According to r²SCAN with HSE06 band edges, a Cs self-interstitial (Csᵢ) in NH₄CsF₂ in Pnma (host decomposition products as atomic reservoirs) has a defect formation energy at the valence band maximum (q = +1) of -2.85 eV and a defect formation energy at the valence band maximum (q = 0) of 4.75 eV.
According to r²SCAN+rVV10 with HSE06 band edges, a missing Al atom (VAl) in AlGaSr₂Se₅ in Cmc2₁ (at the allowed chemical potentials that minimize its formation energy) (remark: further charges may be stable) has a defect formation energy at the valence band maximum (q = -3) of 4.72 eV.
At the r²SCAN+rVV10 with HSE06 band edges level, a S antisite on the Mo site (SMo) in Mo₂SeS₃ in P3m1 (Wyckoff site 1a, (x, y, z) = (0, 0, 0), atomic chemical potentials minimizing the defect formation energy) (remark: further charges may be stable) shows a defect formation energy at the valence band maximum (q = 0) of 4.25 eV, a defect formation energy at the valence band maximum (q = -1) of 4.97 eV and a defect formation energy at the valence band maximum (q = -2) of 6.29 eV.
According to r²SCAN+rVV10 with HSE06 band edges, the H interstitial (Hᵢ) in GaCd₂AgSe₄ in I4̄2m (at the allowed chemical potentials that minimize its formation energy) (remark: further charges may be stable) has a defect formation energy at the valence band maximum (q = +1) of 0.59 eV and a defect formation energy at the valence band maximum (q = -1) of 3.29 eV.
At the r²SCAN with HSE06 band edges level, the Li interstitial (Liᵢ) in cubic Hf₃N₄ (host decomposition products as atomic reservoirs) shows a defect formation energy at the valence band maximum (q = +1) of 4.05 eV and a defect formation energy at the valence band maximum (q = 0) of 5.99 eV.
At the r²SCAN with HSE06 band edges level, a missing Cu atom (VCu) in Cu₂AgPSe₄ in I4̄2m (at the allowed chemical potentials that minimize its formation energy) shows a defect formation energy at the valence band maximum (q = 0) of 0.27 eV and a defect formation energy at the valence band maximum (q = -1) of 0.32 eV.
At the r²SCAN with HSE06 band edges level, P incorporated on the As sublattice (PAs) in Ga₂CaAs₂ in R3̄m (at the allowed chemical potentials that minimize its formation energy) shows a defect formation energy at the valence band maximum (q = 0) of 0.05 eV.
According to r²SCAN with HSE06 band edges, the Cu interstitial (Cuᵢ) in cubic BaF₂ in Fm3̄m (at the allowed chemical potentials that minimize its formation energy) has a defect formation energy at the valence band maximum (q = +3) of -4.83 eV, a defect formation energy at the valence band maximum (q = +2) of -4.97 eV, a defect formation energy at the valence band maximum (q = +1) of -1.93 eV, a defect formation energy at the valence band maximum (q = 0) of 4.17 eV and a defect formation energy at the valence band maximum (q = -1) of 10.69 eV.